According to HSE06-D3(BJ)//r²SCAN+rVV10, the reaction AlCl* + 2 F* → Al vacancy + AlF2Cl(g) at a top Al atom (originally bonded to 6 F) on α-AlF3(01-12) at its sixfold site (1.92 nm² cell) (remark: not checked against measurements) has a desorption energy of the etch product of 5.21 eV.